HSE06 on r2SCAN geometries gives an O atom (bonded to 1 Ga and 2 Zn; 2.93 Å from the defect) at interstitial H (charge -1; as H on metal; nearest metals Zn at 1.7 Å, In at 1.9 Å, Ga at 3.1 Å, Ga at 3.4 Å and Zn at 3.4 Å) in low-density amorphous InGaZnO₄ (5.53 g/cm³) (remark: such values missed their lab check; a learned potential made the glass; usually not the lowest form at this charge) a quadrupole coupling C_Q of ¹⁷O of 4.68 MHz.